- Hf2Se (space group P63/mmc): BEEF-vdW theoretical E_gap 0.0 eV
- Sr6STeSe4 (space group No. 12): HSE06 theoretical smallest valence-to-conduction band gap at the same k-point 3.393 eV